## orthorhombic PtRhSb (Pnma, No. 62)
r2SCAN results
total magnetic moment per atom: 0.00 Bohr magnetons per atom

## CaUCoSi6 (P4mm)
r2SCAN results
total magnetic moment per atom: 0.00 Bohr magnetons per atom